According to PBEsol on rescaled r²SCAN geometries, N migration by the interstitial mechanism in Ta2C (P-3m1) (remark: not checked against measurements) has a migration energy for three-dimensional diffusion excluding zero-point energy of 3.91 eV and a ZPE-corrected 3D migration barrier (ZPE from r2SCAN) of 3.89 eV. According to HISS, B on Si's site with added H near the interface of pseudomorphic Si0.75Ge0.25 on Si(001) (0.7 Å into the Si from interface 1) (remark: one site in one model; not checked against measurements) has an Eb vs. free H atom (EF = EV of Si0.75Ge0.25, positive when bound) of 2.29 eV, an energy cost of removing the bound H as a free atom with EF at mid-gap of Si0.75Ge0.25 of 1.70 eV and an energy released on binding a free H atom with the Fermi level at the bottom of the Si0.75Ge0.25 conduction band of 1.11 eV. According to rev-vdW-DF2, the reaction NO* → N* + O* on Ir(100) (remark: not checked against measurements) has an energy of reaction with all species adsorbed separately of -0.66 eV. At the PBE0-D3(BJ)/SMD//B3LYP-D4 with no outer waters level, the aqueous-phase ligand exchange between [NbO(C2O4)(OH)(H2O)2] and C2H2O4 yielding [NbO(C2HO4)(C2O4)(H2O)2] + H2O (ligand, in any protonation state: oxalate) (remark: not checked against measurements, and ωB97M-V/SMD's mean absolute error on binding constants is 9.3 log units) shows a log K value for the reaction at 25 °C of -0.3. According to harmonic transition-state theory on r²SCAN+rVV10//rev-vdW-DF2, the splitting of surface-bound SiCl2N(CH3)2 into surface-bound N(CH3)2 and SiCl2 on the Si-terminated (210) face of HfSi (b shortest, a longest) (remark: the same calculation in rev-vdW-DF2 missed its lab check on barriers) has a log10(kf/s⁻¹) at 200 °C of 4.8, a log10(kf/s⁻¹) at 300 °C of 6.3, a log10(kf/s⁻¹) at 400 °C of 7.4 and a log10 of the reverse rate coefficient in s⁻¹ per surface site at 300 °C, for unit coverages of the reacting species of 8.9. At the rev-vdW-DF2 level, the band of the O-H stretch of OH bonded to Si (one mode per cell) at the reacting site before the step Ga-O-H* + HfCl4 → Ga-O-HfCl3* + HCl (earlier: GaMe3 binds at O-H and loses Me as CH4, then H2O replaces the grafted group's Me with OH, releasing CH4 (twice)) on α-cristobalite SiO2(101) with 4.9 single silanols per nm² (1.6 nm² cell) (remark: not checked against measurements) shows an infrared band strength per cell for out-of-plane polarisation of 2.0 km/mol. At the HSE06 level, Pt on C's site in C (Fd-3m) (net spin 0 μB at charge 0 and 1 μB at charge -1, in a metastable form at charge -1) (remark: the spin is unsure; such values missed their lab check) shows a relaxation energy in charge state 0, from the equilibrium geometry of charge state -1 of 0.16 eV, a Huang–Rhys factor in charge state 0, starting from the geometry of charge state -1 of 4.1, an effective vibrational energy ħΩ of the charge 0 state along the 0/-1 configuration coordinate of 39 meV, a relaxation energy in charge state -1, from the equilibrium geometry of charge state 0 of 0.14 eV, a Huang–Rhys factor in charge state -1, starting from the geometry of charge state 0 of 3.9 and an effective vibrational energy ħΩ of the charge -1 state along the 0/-1 configuration coordinate of 37 meV. At the r2SCAN level, an In atom (neighbours O at 2.08, 2.14, 2.16, 2.21, 2.41 and 2.43 Å; nearest metal Ga at 3.08 Å; 5.07 Å from the defect) at an O vacancy with one H 3.4 Å away (charge 0; as H on metal; the missing O was bonded to 2 In and 2 Ga; the metals nearest to the vacant site are In at 2.2 Å, In at 2.3 Å, Zn at 2.4 Å, In at 2.7 Å and Ga at 3.2 Å) in amorphous multicomponent oxide with In, Ga and Zn cations in a mole ratio of 2:3:1 (remark: not checked against measurements; a learned potential made the glass; this method's Ga and In couplings were 30 to 70% too small in two measured radicals; the isotropic part lacks core polarization; this form is never the stable one in HSE06) shows an A_iso(¹¹⁵In) of 108 MHz, a principal value of A(¹¹⁵In) with the smallest magnitude of 107 MHz, a principal ¹¹⁵In hyperfine coupling constant of intermediate magnitude of 108 MHz and a principal value of A(¹¹⁵In) with the largest magnitude of 110 MHz.